Computed values

We ran r2SCAN+U on SrCa7Mn5Ti3O24 (Cm) and found that its energy above the convex hull is 22 meV atom⁻¹ and its calculated density is 4.52 g/cm^3.